DFT results

Compound, Case, Functional, Remark, Result
CH3CH(CH3)C(CH3)CH3 adsorbed on Ru(10-15), -, rev-vdW-DF2, -, "sum of net atomic Bader charges over the adsorbate -0.08 e; adsorbate-induced work function change, one adsorbate per 1.35 nm² -0.79 eV; highest harmonic wavenumber of the adsorbate 3026 cm-1"
SiF3CH3 adsorbate on a tetragonal MoSi2(112) slab with Si termination and a pre-existing F adlayer of 14.5 atoms nm⁻², 1.24 nm² cell, rev-vdW-DF2, the surface itself rearranges; the layer rearranges into a lower form than its reference; an adsorbed state may be short-lived; may include a further rebuilding of the surface, sum of net atomic Bader charges over the adsorbate 0.01 e; adsorption-induced work function change -0.33 eV; highest harmonic wavenumber of the adsorbate 3045 cm-1